[r2SCAN meta-GGA] tetragonal palladium sulfide, uniaxial ε_[100] = +2.4%, ε_⊥ = 0 (remark: doubtful: the gap is so narrow that the bands may be crossed or inverted): calculated band gap = 0.1 eV [lab value: unstrained PdS (P42/m): band gap 1.6 eV]
[DFT-LDA] MgSn2O3 [P3m1] (remark: doubtful: it relaxed to a cell whose proportions differ from the given one's by over 8%): volume = 16 Å³ per atom
[TM] 6H-silicon carbide: mean electron mass = 0.52 electron masses [lab value: electron mass 0.69 m_e (6H)]
[LAK] cesium orthovanadate [Imm2], fixed Cs3TaO4 cell (remark: doubtful): hole mass (harmonic mean over directions) = 4.813 m_e
[r2SCAN meta-GGA] Sc5Sb4Se [I4/m]: calculated band gap = 0.0 eV
[DFT (PBEsol)] hafnium(IV) nitride [Pnma] (remark: doubtful): lattice constant a = 9.691 Å
[optB88-vdW] BaSrLa2N2O2 [R3m], R3m order with 30% unlike pairs (remark: doubtful: it includes the strain energy of another functional's geometry): energy relative to the R3m order with 40% unlike pairs = 49.31 meV/atom
[PET-MAD-S 1.6 (machine-learned potential)] Cu3AlGa2Te6 [Cm], ordered, space group Cm, 33% unlike pairs: volume = 28 Å³ per atom